Computed values

When Ti on Hf's site next to interstitial Li in monoclinic HfO2 (P21/c) (charge 0, spin 1/2, about C1 symmetry, nucleus: Li with 5 O at 1.86 to 2.10 Å, 1 Ti at 2.31 Å and 1 Hf at 2.66 Å, part of the defect, 2.31 Å from the atom with the most spin) is calculated with DFT-HSE06, the smallest-magnitude principal component of the ⁷Li HFC tensor is 8.48 MHz, the ⁷Li principal hyperfine coupling constant of intermediate magnitude is 8.55 MHz and the largest-magnitude principal component of the ⁷Li HFC tensor is 19.1 MHz.